Fe4Sr4O11 (space group I4/mmm, #139); DFT (r2SCAN); calculated density 5.43 g/cm^3; E_hull (compound itself excluded from the hull) 8 meV per atom; cohesive energy of the solid 5.34 eV per atom
AgSbI4 (space group P2/m, #10); r²SCAN+rVV10; calculated density 5.55 g/cm^3; E_hull (compound itself excluded from the hull) 30 meV per atom; cohesive energy of the solid 2.27 eV per atom
BeNaP (space group P-6m2, #187); LAK; calculated density 2.02 g/cm^3; E_hull (compound itself excluded from the hull) 24 meV per atom
B3Se2S3I4 (space group Pm, #6), no spin; r²SCAN+rVV10; calculated density 3.64 g/cm^3; cohesive energy of the solid 3.51 eV per atom
SrTl2Cl4 (space group P4/mmm, #123); DFT (r2SCAN); calculated density 5.23 g/cm^3; E_hull (compound itself excluded from the hull) 50 meV per atom; cohesive energy of the solid 3.45 eV per atom
BiLa3O4Cl4 (space group P4mm, #99); r²SCAN+D3; calculated density 6.01 g/cm^3; E_hull (compound itself excluded from the hull) 18 meV per atom
Cr8Tl4O25 (space group P1, #1); r²SCAN+U; calculated density 4.58 g/cm^3; E_hull (compound itself excluded from the hull) 35 meV per atom
Cu4NaSe4 (space group P4/mmm, #123); r²SCAN+rVV10; calculated density 5.32 g/cm^3; E_hull (compound itself excluded from the hull) 58 meV per atom; cohesive energy of the solid 3.49 eV per atom; density of states at the Fermi level 0.58 per eV per atom
cubic mercury(II) telluride (space group F-43m, #216); r²SCAN+rVV10; calculated density 7.84 g/cm^3; E_hull (compound itself excluded from the hull) -157 meV per atom; cohesive energy of the solid 1.78 eV per atom; density of states at the Fermi level 0.00 per eV per atom; vs measured: density 8.07 g/cm³ (zincblende), cohesive energy 71.7 kcal/mol, or 1.55 eV per atom
Th3BeO7 (space group C2221, #20); DFT (r2SCAN); calculated density 9.28 g/cm^3; cohesive energy of the solid 7.65 eV per atom
BeNbC (space group P-6m2, #187); DFT (r2SCAN); calculated density 6.72 g/cm^3; E_hull (compound itself excluded from the hull) 259 meV per atom; cohesive energy of the solid 6.20 eV per atom; density of states at the Fermi level 0.37 per eV per atom
Mo2NbRbTe3 (space group P21/m, #11); DFT-PBE; calculated density 5.93 g/cm^3; E_hull (compound itself excluded from the hull) -9 meV per atom; cohesive energy of the solid 4.46 eV per atom; density of states at the Fermi level 0.42 per eV per atom